Q: What does HSE06 give for Bi on Y's site in cubic Y2O3 (space group Ia-3) (charge +1, spin 1/2, on the Y site with 6 O at a mean 2.28 Å, about S6 symmetry, nucleus: Y with 6 O at 2.22 to 2.37 Å, 3.55 Å from the atom with the most spin, mean of 6 alike) (remark: this charge is never the stable one; the isotropic part lacks core polarization)?
A: The principal ⁸⁹Y hyperfine value (smallest in size) is 0.43 MHz, the principal ⁸⁹Y hyperfine value (middle in size) is 0.67 MHz and the principal ⁸⁹Y hyperfine value (largest in size) is 0.82 MHz.